Co3Ga in P63/mmc, (0001) surface, 6.1 Å film | r²SCAN | near-Fermi-level density of states (DOS, window half-width ≈ 0.2 eV) 0.666 states/eV per atom | spin polarization near EF -52.66 % | largest on-site spin moment 1.839 μ_B
TaMo₃N₄, (101̄0) thin film, ≈7-Å-thick layer | LDA | near-Fermi-level density of states (DOS, window half-width ≈ 0.2 eV) 0.565 states/eV per atom
Sc2In in P63/mmc, (11-20) surface, 7.6 Å film | GGA-PBEsol | near-Fermi-level density of states (DOS, window half-width ≈ 0.2 eV) 1.431 states/eV per atom
delta-tungsten mononitride(112̄0) slab in P6̄m2, t_film = 5.7 Å | r²SCAN (remark: doubtful) | near-Fermi-level density of states (DOS, window half-width ≈ 0.2 eV) 0.230 states/eV per atom
NaBi, (110) thin film, parent-cubic {100} orientation, with a thickness of about 7 Å | LDA | near-Fermi-level density of states (DOS, window half-width ≈ 0.2 eV) 0.925 states/eV per atom
A7 elemental antimony(101̄1) slab, t_film = 7.2 Å | PBE+D3(BJ) | near-Fermi-level density of states (DOS, window half-width ≈ 0.2 eV) 0.110 states/eV per atom
TiSiGe(100) slab in C2/m, t_film = 6.9 Å | GGA-PBEsol | near-Fermi-level density of states (DOS, window half-width ≈ 0.2 eV) 0.516 states/eV per atom
PtNi3Al4 in P4/mmm, (110) surface, 10.2 Å film | GGA-PBEsol | near-Fermi-level density of states (DOS, window half-width ≈ 0.2 eV) 0.428 states/eV per atom